Calculated properties

CeRbS2 (R-3m, rhombohedral), uniaxially strained by +2.4% along [1-100] / MACE-MPA-0 (machine-learned potential) / lowest zone-center optical phonon frequency (negative if imaginary) 63.11 cm⁻¹
ZrSr6O8 (Fm-3m, cubic), at 2 gigapascals / DD-RSH-CAM / calculated Eg^dir 6.869 eV
MgCs2ICl3 (Immm, orthorhombic) / DFT-r2SCAN (remark: doubtful: the cell and its end members may not have kept one structure) / energy relative to the composition-weighted average of Cs2MgCl4 and Cs2MgI4 in their I4/mmm forms 67.04 meV atom⁻¹
Hf5Ga2C3 (R-3m) / DFT-r2SCAN / D(E) averaged from about 0.2 eV below to about 0.2 eV above EF 0.218 states/eV per atom
TiGe3C4 (P3m1, trigonal) / PET-OMAD-S (machine-learned potential) / isotropic shear modulus μ (Hill approximation) 92.94 GPa / Young's modulus E in the Hill approximation 236.2 GPa / C11 336.1 GPa / C12 100.7 GPa / C13 78.77 GPa / C33 355.2 GPa
SnZn4Te5 (Imm2) / DFT-HSE06 / calculated Eg 1.4 eV
K2NaLiTe2 (P-4m2) / WC / electron effective mass 0.23 m_e
Ir2RuW (Amm2, orthorhombic) / PET-OMat-S (machine-learned potential) / isotropic shear modulus μ (Hill approximation) 192.5 GPa / Young's modulus E in the Hill approximation 482.7 GPa / polycrystalline Poisson's ratio ν (Hill average) 0.254 / longitudinal sound velocity vl (polycrystalline) 5.528 km s⁻¹ / transverse acoustic velocity vT in polycrystalline form 3.176 km s⁻¹ / Debye temperature (elastic) 430.1 K